First-principles data

Q: What does r²SCAN give for the YCu₂/zinc oxide (101̄0) contact?
A: The energy per unit interface area is -1.46 J m⁻².